Relaxed structures from a DFT study of atomic Cl adsorbed on Ir(111) precovered with 4.8 AlCl per nm²

They can include metastable forms and reference structures, such as a clean host or a free molecule. Learned potentials proposed many of the starting structures, and made any amorphous part.

A slab (Al5Cl6Ir96), relaxed in rev-vdW-DF2 with the first 64 atoms held:
107
Lattice="10.9144 0 0 -5.4572 9.4522 0 0 0 27.5" pbc="T T F"
Ir 1.364 0.788 6
Ir 4.093 0.788 6
Ir 6.822 0.788 6
Ir 9.55 0.788 6
Ir 0 3.151 6
Ir 2.729 3.151 6
Ir 5.457 3.151 6
Ir 8.186 3.151 6
Ir -1.364 5.514 6
Ir 1.364 5.514 6
Ir 4.093 5.514 6
Ir 6.822 5.514 6
Ir -2.729 7.877 6
Ir 0 7.877 6
Ir 2.729 7.877 6
Ir 5.457 7.877 6
Ir 0 0 8.228
Ir 2.729 0 8.228
Ir 5.457 0 8.228
Ir 8.186 0 8.228
Ir -1.364 2.363 8.228
Ir 1.364 2.363 8.228
Ir 4.093 2.363 8.228
Ir 6.822 2.363 8.228
Ir -2.729 4.726 8.228
Ir 0 4.726 8.228
Ir 2.729 4.726 8.228
Ir 5.457 4.726 8.228
Ir -4.093 7.089 8.228
Ir -1.364 7.089 8.228
Ir 1.364 7.089 8.228
Ir 4.093 7.089 8.228
Ir 0 1.575 10.456
Ir 2.729 1.575 10.456
Ir 5.457 1.575 10.456
Ir 8.186 1.575 10.456
Ir -1.364 3.938 10.456
Ir 1.364 3.938 10.456
Ir 4.093 3.938 10.456
Ir 6.822 3.938 10.456
Ir -2.729 6.301 10.456
Ir 0 6.301 10.456
Ir 2.729 6.301 10.456
Ir 5.457 6.301 10.456
Ir -4.093 8.665 10.456
Ir -1.364 8.665 10.456
Ir 1.364 8.665 10.456
Ir 4.093 8.665 10.456
Ir 1.364 0.788 12.684
Ir 4.093 0.788 12.684
Ir 6.822 0.788 12.684
Ir 9.55 0.788 12.684
Ir 0 3.151 12.684
Ir 2.729 3.151 12.684
Ir 5.457 3.151 12.684
Ir 8.186 3.151 12.684
Ir -1.364 5.514 12.684
Ir 1.364 5.514 12.684
Ir 4.093 5.514 12.684
Ir 6.822 5.514 12.684
Ir -2.729 7.877 12.684
Ir 0 7.877 12.684
Ir 2.729 7.877 12.684
Ir 5.457 7.877 12.684
Ir -1.35 2.372 14.901
Ir 1.367 2.355 14.917
Ir 4.096 2.357 14.904
Ir 6.844 2.368 14.923
Ir -2.723 4.744 14.907
Ir 0.015 4.733 14.903
Ir 2.741 4.718 14.929
Ir 5.456 4.717 14.905
Ir -4.08 7.089 14.917
Ir -1.37 7.093 14.922
Ir 1.368 7.075 14.905
Ir 4.095 7.085 14.937
Ir -2.711 9.439 14.897
Ir 0.004 9.434 14.881
Ir 2.733 9.436 14.896
Ir 5.461 9.441 14.895
Ir 5.523 1.528 17.088
Ir 0.04 1.59 17.087
Ir 2.704 1.551 17.118
Ir 8.171 1.594 17.09
Ir -1.369 3.944 17.074
Ir 1.337 3.913 17.133
Ir 6.859 3.93 17.076
Ir 0.016 6.298 17.136
Ir 5.454 6.282 17.128
Ir 4.084 8.647 17.079
Ir -4.086 8.7 17.102
Ir -1.342 8.713 17.12
Ir 1.374 8.665 17.067
Ir 4.134 3.91 17.214
Ir -2.724 6.268 17.241
Ir 2.729 6.319 17.263
Al 4.163 2.164 19.023
Cl 9.51 0.852 19.075
Al 4.142 5.447 19.137
Al 1.241 5.455 19.12
Al -1.313 7.212 19.081
Al 6.739 7.162 19.076
Cl -2.803 8.151 20.654
Cl 2.625 4.701 20.797
Cl 5.489 6.245 20.814
Cl -0.103 6.347 20.815
Cl 4.551 1.841 21.077

A slab (Al5Cl6Ir96), relaxed in rev-vdW-DF2 with the first 64 atoms held:
107
Lattice="10.9144 0 0 -5.4572 9.4522 0 0 0 27.5" pbc="T T F"
Ir 1.364 0.788 6
Ir 4.093 0.788 6
Ir 6.822 0.788 6
Ir 9.55 0.788 6
Ir 0 3.151 6
Ir 2.729 3.151 6
Ir 5.457 3.151 6
Ir 8.186 3.151 6
Ir -1.364 5.514 6
Ir 1.364 5.514 6
Ir 4.093 5.514 6
Ir 6.822 5.514 6
Ir -2.729 7.877 6
Ir 0 7.877 6
Ir 2.729 7.877 6
Ir 5.457 7.877 6
Ir 0 0 8.228
Ir 2.729 0 8.228
Ir 5.457 0 8.228
Ir 8.186 0 8.228
Ir -1.364 2.363 8.228
Ir 1.364 2.363 8.228
Ir 4.093 2.363 8.228
Ir 6.822 2.363 8.228
Ir -2.729 4.726 8.228
Ir 0 4.726 8.228
Ir 2.729 4.726 8.228
Ir 5.457 4.726 8.228
Ir -4.093 7.089 8.228
Ir -1.364 7.089 8.228
Ir 1.364 7.089 8.228
Ir 4.093 7.089 8.228
Ir 0 1.575 10.456
Ir 2.729 1.575 10.456
Ir 5.457 1.575 10.456
Ir 8.186 1.575 10.456
Ir -1.364 3.938 10.456
Ir 1.364 3.938 10.456
Ir 4.093 3.938 10.456
Ir 6.822 3.938 10.456
Ir -2.729 6.301 10.456
Ir 0 6.301 10.456
Ir 2.729 6.301 10.456
Ir 5.457 6.301 10.456
Ir -4.093 8.665 10.456
Ir -1.364 8.665 10.456
Ir 1.364 8.665 10.456
Ir 4.093 8.665 10.456
Ir 1.364 0.788 12.684
Ir 4.093 0.788 12.684
Ir 6.822 0.788 12.684
Ir 9.55 0.788 12.684
Ir 0 3.151 12.684
Ir 2.729 3.151 12.684
Ir 5.457 3.151 12.684
Ir 8.186 3.151 12.684
Ir -1.364 5.514 12.684
Ir 1.364 5.514 12.684
Ir 4.093 5.514 12.684
Ir 6.822 5.514 12.684
Ir -2.729 7.877 12.684
Ir 0 7.877 12.684
Ir 2.729 7.877 12.684
Ir 5.457 7.877 12.684
Ir 8.195 0.014 14.919
Ir 4.089 2.345 14.898
Ir 1.37 2.352 14.899
Ir 6.829 2.369 14.912
Ir 9.543 2.369 14.921
Ir -2.712 4.713 14.907
Ir 0.005 4.71 14.885
Ir 2.732 4.733 14.935
Ir 5.457 4.716 14.893
Ir -4.077 7.093 14.874
Ir -1.366 7.083 14.907
Ir 1.367 7.103 14.888
Ir 4.104 7.096 14.898
Ir -2.722 9.448 14.932
Ir 0.002 9.445 14.913
Ir 5.455 9.449 14.951
Ir 0.023 1.591 17.133
Ir 5.44 1.574 17.124
Ir 1.394 3.949 17.077
Ir 4.092 3.945 17.076
Ir -1.339 3.981 17.12
Ir 6.805 3.986 17.115
Ir -2.764 6.283 17.116
Ir 0.067 6.256 17.084
Ir 2.752 6.274 17.106
Ir 5.504 6.277 17.056
Ir -4.103 8.621 17.137
Ir 4.106 8.642 17.115
Ir 1.36 8.667 17.053
Ir 8.182 1.558 17.211
Ir -1.329 8.638 17.225
Ir 2.729 1.605 17.259
Al -1.294 6.876 19.02
Al 1.212 0.678 19.111
Al 4.149 0.731 19.14
Al -1.336 2.432 19.078
Al 6.743 2.43 19.071
Cl 3.205 7.573 19.169
Cl 8.136 3.437 20.639
Cl 2.638 0.079 20.816
Cl -0.275 1.352 20.792
Cl 5.573 1.436 20.806
Cl -0.936 6.605 21.085

A slab (Al5Cl6Ir96), relaxed in rev-vdW-DF2 with the first 64 atoms held:
107
Lattice="10.9144 0 0 -5.4572 9.4522 0 0 0 27.5" pbc="T T F"
Ir 1.364 0.788 6
Ir 4.093 0.788 6
Ir 6.822 0.788 6
Ir 9.55 0.788 6
Ir 0 3.151 6
Ir 2.729 3.151 6
Ir 5.457 3.151 6
Ir 8.186 3.151 6
Ir -1.364 5.514 6
Ir 1.364 5.514 6
Ir 4.093 5.514 6
Ir 6.822 5.514 6
Ir -2.729 7.877 6
Ir 0 7.877 6
Ir 2.729 7.877 6
Ir 5.457 7.877 6
Ir 0 0 8.228
Ir 2.729 0 8.228
Ir 5.457 0 8.228
Ir 8.186 0 8.228
Ir -1.364 2.363 8.228
Ir 1.364 2.363 8.228
Ir 4.093 2.363 8.228
Ir 6.822 2.363 8.228
Ir -2.729 4.726 8.228
Ir 0 4.726 8.228
Ir 2.729 4.726 8.228
Ir 5.457 4.726 8.228
Ir -4.093 7.089 8.228
Ir -1.364 7.089 8.228
Ir 1.364 7.089 8.228
Ir 4.093 7.089 8.228
Ir 0 1.575 10.456
Ir 2.729 1.575 10.456
Ir 5.457 1.575 10.456
Ir 8.186 1.575 10.456
Ir -1.364 3.938 10.456
Ir 1.364 3.938 10.456
Ir 4.093 3.938 10.456
Ir 6.822 3.938 10.456
Ir -2.729 6.301 10.456
Ir 0 6.301 10.456
Ir 2.729 6.301 10.456
Ir 5.457 6.301 10.456
Ir -4.093 8.665 10.456
Ir -1.364 8.665 10.456
Ir 1.364 8.665 10.456
Ir 4.093 8.665 10.456
Ir 1.364 0.788 12.684
Ir 4.093 0.788 12.684
Ir 6.822 0.788 12.684
Ir 9.55 0.788 12.684
Ir 0 3.151 12.684
Ir 2.729 3.151 12.684
Ir 5.457 3.151 12.684
Ir 8.186 3.151 12.684
Ir -1.364 5.514 12.684
Ir 1.364 5.514 12.684
Ir 4.093 5.514 12.684
Ir 6.822 5.514 12.684
Ir -2.729 7.877 12.684
Ir 0 7.877 12.684
Ir 2.729 7.877 12.684
Ir 5.457 7.877 12.684
Ir 0 -0.001 14.923
Ir 2.733 0.009 14.895
Ir -1.357 2.374 14.888
Ir 1.375 2.372 14.933
Ir 4.1 2.376 14.89
Ir 6.828 2.365 14.928
Ir -2.719 4.711 14.909
Ir 0.023 4.713 14.921
Ir 2.718 4.71 14.921
Ir 5.457 4.71 14.911
Ir -1.363 7.077 14.901
Ir 1.37 7.069 14.885
Ir 4.103 7.081 14.921
Ir 6.824 7.079 14.911
Ir 0.017 9.448 14.876
Ir 2.748 9.437 14.905
Ir -0.027 1.545 17.1
Ir 2.797 1.517 17.115
Ir 5.455 1.53 17.132
Ir 8.215 1.542 17.113
Ir -1.362 3.937 17.117
Ir 4.115 3.934 17.129
Ir -2.73 6.325 17.084
Ir 2.724 6.333 17.081
Ir 5.494 6.306 17.077
Ir -0.003 6.358 17.111
Ir -4.061 8.647 17.075
Ir -1.337 8.657 17.072
Ir 1.362 8.669 17.056
Ir 6.837 3.966 17.246
Ir 4.097 8.65 17.163
Ir 1.383 3.913 17.417
Al 1.382 1.929 19.056
Al 5.404 3.107 19.108
Al 8.27 3.078 19.103
Al -0.106 4.964 19.128
Al 2.889 5 19.133
Cl 4.214 8.453 19.519
Cl 6.829 2.122 20.67
Cl 1.379 5.833 20.706
Cl -1.499 4.182 20.792
Cl 4.296 4.251 20.795
Cl 1.432 1.786 21.158

A slab (Al5Cl6Ir96), relaxed in rev-vdW-DF2 with the first 64 atoms held:
107
Lattice="10.9144 0 0 -5.4572 9.4522 0 0 0 27.5" pbc="T T F"
Ir 1.364 0.788 6
Ir 4.093 0.788 6
Ir 6.822 0.788 6
Ir 9.55 0.788 6
Ir 0 3.151 6
Ir 2.729 3.151 6
Ir 5.457 3.151 6
Ir 8.186 3.151 6
Ir -1.364 5.514 6
Ir 1.364 5.514 6
Ir 4.093 5.514 6
Ir 6.822 5.514 6
Ir -2.729 7.877 6
Ir 0 7.877 6
Ir 2.729 7.877 6
Ir 5.457 7.877 6
Ir 0 0 8.228
Ir 2.729 0 8.228
Ir 5.457 0 8.228
Ir 8.186 0 8.228
Ir -1.364 2.363 8.228
Ir 1.364 2.363 8.228
Ir 4.093 2.363 8.228
Ir 6.822 2.363 8.228
Ir -2.729 4.726 8.228
Ir 0 4.726 8.228
Ir 2.729 4.726 8.228
Ir 5.457 4.726 8.228
Ir -4.093 7.089 8.228
Ir -1.364 7.089 8.228
Ir 1.364 7.089 8.228
Ir 4.093 7.089 8.228
Ir 0 1.575 10.456
Ir 2.729 1.575 10.456
Ir 5.457 1.575 10.456
Ir 8.186 1.575 10.456
Ir -1.364 3.938 10.456
Ir 1.364 3.938 10.456
Ir 4.093 3.938 10.456
Ir 6.822 3.938 10.456
Ir -2.729 6.301 10.456
Ir 0 6.301 10.456
Ir 2.729 6.301 10.456
Ir 5.457 6.301 10.456
Ir -4.093 8.665 10.456
Ir -1.364 8.665 10.456
Ir 1.364 8.665 10.456
Ir 4.093 8.665 10.456
Ir 1.364 0.788 12.684
Ir 4.093 0.788 12.684
Ir 6.822 0.788 12.684
Ir 9.55 0.788 12.684
Ir 0 3.151 12.684
Ir 2.729 3.151 12.684
Ir 5.457 3.151 12.684
Ir 8.186 3.151 12.684
Ir -1.364 5.514 12.684
Ir 1.364 5.514 12.684
Ir 4.093 5.514 12.684
Ir 6.822 5.514 12.684
Ir -2.729 7.877 12.684
Ir 0 7.877 12.684
Ir 2.729 7.877 12.684
Ir 5.457 7.877 12.684
Ir 8.193 0.018 14.915
Ir 1.374 2.349 14.895
Ir 4.093 2.342 14.897
Ir -1.369 2.371 14.917
Ir 6.829 2.37 14.911
Ir -2.713 4.714 14.909
Ir 0.005 4.707 14.882
Ir 2.733 4.731 14.933
Ir 5.458 4.717 14.893
Ir -4.077 7.092 14.875
Ir -1.365 7.082 14.906
Ir 1.364 7.102 14.884
Ir 4.106 7.097 14.899
Ir -2.718 9.446 14.933
Ir 0.015 9.438 14.948
Ir 5.457 9.449 14.95
Ir 0.027 1.594 17.134
Ir 5.438 1.583 17.127
Ir 1.394 3.944 17.075
Ir 4.092 3.946 17.078
Ir -1.339 3.981 17.12
Ir 6.804 3.987 17.116
Ir 0.058 6.249 17.077
Ir -2.766 6.283 17.116
Ir 2.749 6.255 17.089
Ir 5.496 6.282 17.065
Ir -4.104 8.62 17.142
Ir 1.375 8.659 17.084
Ir 4.121 8.655 17.098
Ir 8.189 1.57 17.197
Ir -1.336 8.637 17.222
Ir 2.731 1.605 17.257
Al -1.3 6.873 19.016
Al 1.211 0.678 19.112
Al 4.163 0.723 19.138
Al -1.335 2.431 19.076
Al 6.754 2.421 19.07
Cl 2.777 7.815 19.076
Cl 8.137 3.444 20.637
Cl 2.646 0.136 20.827
Cl -0.309 1.311 20.787
Cl 5.636 1.359 20.799
Cl -0.941 6.63 21.085
